First-principles data

BaAu3Bi3 in P63/m | GGA-PBEsol | E_f: -0.38 eV/atom
GaSi3Sn4Bi4 in Cm, no. 8 | MS-B86bl (remark: doubtful: it includes the strain energy of another functional's geometry) | E_f: 0.29 eV/atom